Computed values

low-density amorphous InGaZnO₄ (5.24 g/cm³) with one O atom replaced by N (EF = EC, with ½N₂ and ½O₂ as reference states) was studied in r2SCAN meta-GGA (remark: a learned potential made the glass; not checked against measurements, and a related check on crystals missed; a single hole may be bound too weakly), where its site-to-site variation (standard deviation) of ΔHf for the defect with charge 0 equals 0.15 eV.